| Crystal | Symmetry | Method | Result |
|---|---|---|---|
| RbMnScSe3 | Cmcm, orthorhombic | r2SCAN+rVV10 | field gradient Vzz (Rb) 2.75 ×10²¹ V/m²; field gradient's asymmetry (Rb) 0.30; quadrupole coupling size (Rb) 8.87 MHz; highest NQR line (Rb) 4.50 MHz; field gradient Vzz (Mn) -2.71 ×10²¹ V/m²; field gradient's asymmetry (Mn) 0.05 |
| MoFeB | Pnma, orthorhombic | r2SCAN | field gradient Vzz (Mo) 2.80 ×10²¹ V/m²; field gradient's asymmetry (Mo) 0.69; quadrupole coupling size (Mo) 1.49 MHz; highest NQR line (Mo) 0.414 MHz; field gradient Vzz (Fe) -0.89 ×10²¹ V/m²; field gradient's asymmetry (Fe) 0.53 |
| Ag3Mn4ZrO12 | Im-3, cubic | r2SCAN+U | field gradient Vzz (Ag) -6.74 ×10²¹ V/m²; field gradient's asymmetry (Ag) 0.62; field gradient Vzz (Mn) -2.13 ×10²¹ V/m²; field gradient's asymmetry (Mn) 0.00; quadrupole coupling size (Mn) 17.0 MHz; highest NQR line (Mn) 5.11 MHz |
| Sr3LaCr2Mo2O12 | Pm, monoclinic | r2SCAN+U | field gradient Vzz (La) -6.95 ×10²¹ V/m²; field gradient's asymmetry (La) 0.18; quadrupole coupling size (La) 34.6 MHz; highest NQR line (La) 7.39 MHz |
| CaRh2P2 | I4/mmm, tetragonal | r2SCAN | field gradient Vzz (Ca) -0.77 ×10²¹ V/m²; field gradient's asymmetry (Ca) 0.00; quadrupole coupling size (Ca) 0.760 MHz; highest NQR line (Ca) 0.163 MHz; field gradient Vzz (Rh) -0.57 ×10²¹ V/m²; field gradient's asymmetry (Rh) 0.00 |
| YbPtGa | Pnma, orthorhombic | r2SCAN | field gradient Vzz (Ga) 5.88 ×10²¹ V/m²; field gradient's asymmetry (Ga) 0.46; quadrupole coupling size (Ga) 24.3 MHz; highest NQR line (Ga) 12.6 MHz |
| CdRuF6 | R-3, rhombohedral | r2SCAN | field gradient Vzz (F) 14.9 ×10²¹ V/m²; field gradient's asymmetry (F) 0.21 |
| WNi2Rh | I-4m2, tetragonal | r2SCAN | field gradient Vzz (W) -4.13 ×10²¹ V/m²; field gradient's asymmetry (W) 0.00; field gradient Vzz (Rh) -1.25 ×10²¹ V/m²; field gradient's asymmetry (Rh) 0.00 |
| LiCa2SiN3 | P2_1/c, monoclinic | r2SCAN | field gradient Vzz (Li) 0.177 ×10²¹ V/m²; field gradient's asymmetry (Li) 0.35; quadrupole coupling size (Li) 0.171 MHz; highest NQR line (Li) 0.087 MHz; field gradient Vzz (Si) 4.11 ×10²¹ V/m²; field gradient's asymmetry (Si) 0.59 |
| Ni2RuAl3 | P4/mmm, tetragonal | r2SCAN | field gradient Vzz (Ni) -1.21 ×10²¹ V/m²; field gradient's asymmetry (Ni) 0.00; quadrupole coupling size (Ni) 4.73 MHz; highest NQR line (Ni) 2.37 MHz; field gradient Vzz (Ru) 4.96 ×10²¹ V/m²; field gradient's asymmetry (Ru) 0.00 |
| Cs2ThBr4F2 | C2/m | r2SCAN+rVV10 | field gradient Vzz (F) -0.78 ×10²¹ V/m²; field gradient's asymmetry (F) 0.67 |
| EuB2Se4 | I422, tetragonal | r2SCAN | field gradient Vzz (Eu) 5.98 ×10²¹ V/m²; field gradient's asymmetry (Eu) 0.00; quadrupole coupling size (Eu) 131 MHz; highest NQR line (Eu) 39.2 MHz; field gradient Vzz (B) 0.153 ×10²¹ V/m²; field gradient's asymmetry (B) 0.47 |